First-principles data

At the HISS level, H_i near the Si3N4/GaN interface, both polar faces of GaN (2.5 Å into the GaN from interface 2, the N face, (000-1), of GaN against Si3N4, bonded to 1 N at charge +1, bonded to 2 Ga at charge -1, Fermi level at the VBM of GaN, against H2 molecules) (remark: one site in one model; the H stays a proton, with its electrons on the stack's own atoms; not checked against measurements) shows a formation energy of the 0 charge state of 1.64 eV. According to hybrid DFT (HSE06), N-doped amorphous Ga-Zn-O (one N_O, Ga:Zn = 5:1) (mean over 4 sites with 2 Ga + 1 Zn around the defect's anion, Fermi level at the conduction band minimum, against ½N2 and ½O2) (remark: a learned potential made the glass; not checked against measurements, and a related check on crystals missed; a single hole may be bound too weakly) has an energy required to form the defect in charge state 0 of 4.67 eV. At the optB88-vdW//rev-vdW-DF2 level, AlH(CH3)/Al3Ti(110) (Al-terminated, Al precoverage 17.1 nm⁻²) (1.4 nm² cell) (remark: the same calculation in rev-vdW-DF2 missed its lab check on clean surfaces) shows an E_form (ref. Al(s), CH4(g)) of 0.21 eV and an adsorption energy penalty vs. the clean surface (positive = weaker binding) of 0.48 eV. At the hybrid DFT (HSE06) level, O_i near the SiO2/4H-SiC(0001) and (000-1) interfaces (structure model 3) (0.7 Å into the amorphous SiO2 from interface 1, the Si face, (0001), of 4H-SiC against SiO2, bonded to 1 C + 1 Si at charge +2, bonded to 2 Si at charge -2, Fermi level at the VBM of 4H-SiC, against O2 molecules) (remark: one site in one model; not checked against measurements) shows a formation energy of the +2 charge state of -4.48 eV, a formation energy of the +1 charge state of -3.86 eV, a formation energy of the 0 charge state of -3.58 eV and a formation energy of the -2 charge state of 3.74 eV.